According to an optimally tuned hybrid (PBE-based, with a spin-orbit correction), rubidium lithium vanadium oxide (Rb2LiVO4) [Cmc2_1] has a calculated lowest direct band gap minus fundamental band gap from the optimally tuned hybrid of 0.06 eV.
At the an optimally tuned hybrid (PBE-based, with a spin-orbit correction) level, K3TlO3 [C2/m] shows a calculated lowest direct band gap minus fundamental band gap from the optimally tuned hybrid of 0.00 eV.
At the an optimally tuned hybrid (PBE-based, with a spin-orbit correction) level, NaAl3P2Se2 [P-4m2] shows a calculated lowest direct band gap minus fundamental band gap from the optimally tuned hybrid of 0.00 eV.
According to an optimally tuned hybrid (PBE-based, with a spin-orbit correction), PbSn2BrF5 [Cm] has a calculated lowest direct band gap minus fundamental band gap from the optimally tuned hybrid of 0.34 eV.
At the an optimally tuned hybrid (PBE-based, with a spin-orbit correction) level, potassium copper niobium sulfide (K2CuNbS4) [Fddd] shows a calculated lowest direct band gap minus fundamental band gap from the optimally tuned hybrid of 0.22 eV.
According to an optimally tuned hybrid (PBE-based, with a spin-orbit correction), cubic perovskite KTaO3 has a calculated lowest direct band gap minus fundamental band gap from the optimally tuned hybrid of 0.56 eV.
At the an optimally tuned hybrid (PBE-based, with a spin-orbit correction) level, LiBaSF [P4/nmm] shows a calculated lowest direct band gap minus fundamental band gap from the optimally tuned hybrid of 0.00 eV.
At the an optimally tuned hybrid (PBE-based, with a spin-orbit correction) level, LiAgTe2F10 [P-1] shows a calculated lowest direct band gap minus fundamental band gap from the optimally tuned hybrid of 0.04 eV.
According to an optimally tuned hybrid (PBE-based, with a spin-orbit correction), magnesium hafnium fluoride (MgHfF6) [Fm-3m] has a calculated lowest direct band gap minus fundamental band gap from the optimally tuned hybrid of 0.00 eV.
At the an optimally tuned hybrid (PBE-based, with a spin-orbit correction) level, Sr2MgTeO6 [C2/m] shows a calculated lowest direct band gap minus fundamental band gap from the optimally tuned hybrid of 0.00 eV.
At the an optimally tuned hybrid (PBE-based, with a spin-orbit correction) level, potassium lanthanum aluminum fluoride (KLaAlF7) [P2_1] shows a calculated lowest direct band gap minus fundamental band gap from the optimally tuned hybrid of 0.00 eV.
At the an optimally tuned hybrid (PBE-based, with a spin-orbit correction) level, SbSeI [Pnma] shows a calculated lowest direct band gap minus fundamental band gap from the optimally tuned hybrid of 0.06 eV.